Simulation summary

* Pd2IrTe4 (space group C2/m): r²SCAN (remark: elastically unstable) density 9.43 g/cm³
* Au2MoTi2 (space group Cmmm): r²SCAN (remark: elastically unstable) density 11.3 g/cm³